Computed values

Q: What does PET-MAD give for the (210) surface plane of zirconium ruthenium phosphide (ZrRuP) in Pnma?
A: The N2 dissociation TS energy from a machine-learning potential on structures it optimized is 0.96 eV, the machine learning force field (MLFF) energy of nondissociative N2 adsorption at MLFF-relaxed geometries is -0.79 eV and the E_ads(dissociated N2, adjacent fragments, MLIP//MLIP) is 0.51 eV.

Q: What does PET-MAD give for the (001) surface plane of DyGe2Ni2 in I4/mmm?
A: The N2 dissociation TS energy from a machine-learning potential on structures it optimized is 0.69 eV, the machine learning force field (MLFF) energy of nondissociative N2 adsorption at MLFF-relaxed geometries is -0.61 eV and the E_ads(dissociated N2, adjacent fragments, MLIP//MLIP) is -0.66 eV.

Task: estimate the PET-MAD result for the (001) surface plane of SbYZr in I4/mmm.
Answer: N2 dissociation TS energy from a machine-learning potential on structures it optimized 2.94 eV, machine learning force field (MLFF) energy of nondissociative N2 adsorption at MLFF-relaxed geometries -0.42 eV and E_ads(dissociated N2, adjacent fragments, MLIP//MLIP) 1.31 eV

Q: What does PET-MAD give for the (001) surface plane of AsLaZr in I4/mmm?
A: The N2 dissociation TS energy from a machine-learning potential on structures it optimized is 1.89 eV, the machine learning force field (MLFF) energy of nondissociative N2 adsorption at MLFF-relaxed geometries is -0.82 eV and the E_ads(dissociated N2, adjacent fragments, MLIP//MLIP) is 0.24 eV.

Task: estimate the PET-MAD result for the (110) surface plane of Er2MgNi2 in P4/mbm.
Answer: N2 dissociation TS energy from a machine-learning potential on structures it optimized -1.31 eV, machine learning force field (MLFF) energy of nondissociative N2 adsorption at MLFF-relaxed geometries -1.47 eV and E_ads(dissociated N2, adjacent fragments, MLIP//MLIP) -2.95 eV

Task: estimate the PET-MAD result for the (210) surface plane of As2Nb2RhTc in P21/m.
Answer: N2 dissociation TS energy from a machine-learning potential on structures it optimized -0.40 eV, machine learning force field (MLFF) energy of nondissociative N2 adsorption at MLFF-relaxed geometries -1.25 eV and E_ads(dissociated N2, adjacent fragments, MLIP//MLIP) -1.70 eV

Task: estimate the PET-MAD result for the (0001) surface plane of B2Ni7Y3 in R-3m.
Answer: N2 dissociation TS energy from a machine-learning potential on structures it optimized -0.37 eV, machine learning force field (MLFF) energy of nondissociative N2 adsorption at MLFF-relaxed geometries -1.59 eV and E_ads(dissociated N2, adjacent fragments, MLIP//MLIP) -1.80 eV